DFT results

NdAg3Te3 (space group R-3, No. 148) | HSE06 with independent particles | HSE06 high-frequency dielectric constant in the independent-particle approximation 9.14 | HSE06 absorption coefficient at 193 nm 119.74 per μm